CdZnSe2 (space group P-4m2), (001) surface, ending in half a plane of Cd over Se, from the bulk band edges by r2SCAN+rVV10 => ionization energy 5.5 eV
Na3CoO3 (100) surface (space group P-1), outermost layer Na, subsurface Co, from the bulk band edges by HSE => ionization energy 4.8 eV
K3BAs2 (001) surface (space group C2/c), outermost layer K, subsurface As, from the bulk band edges by r2SCAN+rVV10 => ionization energy 2.5 eV
Cu2MgSiS4 (space group Pmn21), (110) surface, ending in MgS over CuS, from the bulk band edges by HSE => ionization energy 5.8 eV
SnGeTe2 (space group R-3m), (0001) surface, ending in half a plane of Ge over Te, from the bulk band edges by r2SCAN+rVV10 => ionization energy 4.2 eV
Ca4GeSe5 (space group I4), (130) surface, ending in Ca4GeSe5 over Ca4GeSe5, from the bulk band edges by HSE => ionization energy 4.9 eV
ZnCN2 (space group I-42d), (110) surface, ending in N over C, from the bulk band edges by r²SCAN => ionization energy 6.9 eV
K3NS2O6·H2O (01-1) surface (space group P-1), outermost layer O, subsurface 2 O, from the bulk band edges by HSE => ionization energy 6.6 eV
NaLi3BaB6O12 (0001) surface (space group R-3), outermost layer Ba, subsurface 3 O, from the bulk band edges by HSE => ionization energy 5.8 eV
monoclinic MnSb2S4 (10-2) surface, outermost layer Sb, subsurface S, S, S and S, from the bulk band edges by r2SCAN+rVV10 => ionization energy 4.5 eV
MgGa2SnAs4 (110) surface (space group I-42m), outermost layer a half-occupied layer of Ga2As2, subsurface MgSnAs2, from the bulk band edges by HSE => ionization energy 5.1 eV
Si5O(PO4)6 (space group R-3), (2-1-16) surface, ending in O (out of 3 O) over 2 O, SiO, 2 O (out of 3 O) and O, from the bulk band edges by r²SCAN => ionization energy 10.5 eV